Computed values

compound; symmetry; system; method; result
zircon-type ZrSiO4; -; Mo_i; r²SCAN; Bader charge of the Mo atom in charge state -2 0.22 e
ordered GeSe0.25S0.75; P-1; Mo_i, an ordered alloy; r2SCAN+rVV10; "Bader charge of the Mo atom in charge state +4 1.19 e; Bader charge of the Mo atom in charge state +2 0.84 e; Bader charge of the Mo atom in charge state 0 0.64 e; Bader charge of the Mo atom in charge state -2 0.75 e; Bader charge of the Mo atom in charge state -4 0.58 e"
luzonite-type Ga0.75Al0.25As; -; Mo_Al, an ordered alloy; r²SCAN; "Bader charge of the Mo atom in charge state +1 0.95 e; Bader charge of the Mo atom in charge state -1 0.69 e"